Simulation summary

SrCrNpO6 (P-31c) / r²SCAN / electron effective mass in the ab plane: 4.6 mₑ
Sr4Zn3F14 (P-62m) / r²SCAN / electron effective mass in the ab plane: 0.56 mₑ / electron m* (∥ c): 0.64 mₑ